Calculated properties

With LAK on r2SCAN geometries, we obtain for a Ga atom (bonded to 4 O; 3.96 Å from the defect) at an O vacancy (charge 0; the missing O was bonded to 2 Ga and 1 Zn; nearest metals Ga at 1.5 Å, Ga at 1.6 Å, Zn at 2.4 Å, Zn at 3.1 Å and Ga at 3.2 Å) in a-GaZnO (Ga:Zn = 2:1) (remark: such values missed their lab check; a learned potential made the glass) a quadrupole coupling C_Q of ⁷¹Ga of 17.5 MHz.
With LAK on r2SCAN geometries, we obtain for a Ga atom (bonded to 5 O at 1.85 to 2.06 Å) in a-GaZnO (Ga:Zn = 5:1) (quenched sample no. 3, free of defects) (remark: such values missed their lab check; a learned potential made the glass; the sign means little, as η is near 1) a quadrupole coupling C_Q of ⁷¹Ga of -13.5 MHz.
Calculations on a Ga atom (bonded to 4 O at 1.77 to 1.87 Å) in In-Ga-Zn oxide (amorphous, 2:3:1 metal atomic ratio) (quenched sample no. 7, free of defects) with r2SCAN with semicore states (remark: such values missed their lab check; a learned potential made the glass) yield a quadrupole coupling C_Q of ⁷¹Ga of 22.3 MHz.
With LAK on r2SCAN geometries, we obtain for a Ga atom (bonded to 5 O; 3.38 Å from the defect) at an O vacancy holding one H (charge -1; as H on metal; the missing O was bonded to 3 Ga; nearest metals Ga at 1.4 Å, Ga at 1.5 Å, Ga at 2.6 Å, Ga at 2.8 Å and Ga at 3.4 Å) in amorphous Ga2O3 (remark: such values missed their lab check; a learned potential made the glass; the structure isn't a minimum in HSE06; metals trap two of the electrons) a quadrupole coupling C_Q of ⁷¹Ga of -10.9 MHz.